First-principles data

r2SCAN with semicore states run on glassy InGaZnO4, O atom (bonded to 2 In and 1 Ga at 1.85 to 2.24 Å), sample 2, generated by quenching, no defect introduced (remark: such values missed their lab check; a learned potential made the glass) finished: oxygen-17 quadrupolar coupling C_Q = 5.29 MHz